With r2SCAN on HSE06 geometries, we obtain for the oxygen self-interstitial in alpha-Al₂O₃ (charge -1, spin 1/2, about C2 symmetry, nucleus: Al with 6 O at 1.84 to 2.06 Å, 1.84 Å from the atom with the most spin, mean of 2 alike) (remark: this charge is never the stable one; the isotropic part lacks core polarization) an isotropic ²⁷Al hyperfine coupling a of -13.1 MHz and an axial ²⁷Al hyperfine coupling b (A∥ = a + 2b) of 0.68 MHz.
With DD-PBE0 on HSE06 geometries, we obtain for a vacancy of N next to interstitial H in wurtzite AlN [P63mc] (charge +1, spin 1/2, about C1 symmetry, nucleus: Al with 1 H at 1.76 Å and 3 N at 1.84 to 1.88 Å, 3.37 Å from the atom with the most spin) (remark: this charge is never the stable one; the isotropic part lacks core polarization) an isotropic ²⁷Al hyperfine coupling a of 21.1 MHz and an axial ²⁷Al hyperfine coupling b (A∥ = a + 2b) of 2.51 MHz.